Computed values

compound & space group & case & theory & result \\
\hline
BaAgBiTe$_{3}$ & P2$_{1}$/m, monoclinic & - & PET-MAD-S 1.6 (machine-learned potential) & lowest optical-branch frequency at the BZ center (negative for an imaginary mode) 29.26 cm⁻¹; directionally averaged lattice thermal conductivity κ$_{L}$ at 300 K 0.675 W m-1 K-1; κ$_{l}$,avg (300 K, no isotope scattering) 0.676 W m-1 K-1 \\
Zr$_{2}$C (dizirconium carbide) & P-31m, trigonal & - & SOGGA11 & density of states N(E) averaged over approximately E$_{F}$ ± 0.2 eV 1.045 states/eV per atom \\
Cs$_{2}$SeF$_{2}$Cl$_{4}$ & I4/mmm, tetragonal & - & r2SCAN+D3(BJ)-ATM & static dielectric constant ε$_{0}$ 6.9 \\
AlB$_{2}$P$_{2}$As & Imm2, orthorhombic & -0.5% biaxial strain in the (100) plane & HSE06 & V/N 14.8 A^3/atom \\
CsIF & I4/mmm, tetragonal & - & LDA & orientationally averaged effective hole mass (harmonic average) 1.560 m₀ \\
Cu$_{5}$InSb & P4/mmm, tetragonal & - & r2SCAN+rVV10 & density of states N(E) averaged over approximately E$_{F}$ ± 0.2 eV 0.309 states/eV per atom \\
GePTe$_{3}$ & R-3, rhombohedral & +3% biaxial strain in the (0001) plane & PET-OMAD-S+D3(BJ) (machine-learned potential) & V/N 26.1 A^3/atom \\
LaAlIn$_{2}$O$_{6}$ & R-3, rhombohedral & - & PBEsol & static dielectric constant ε$_{0}$ 14.2 \\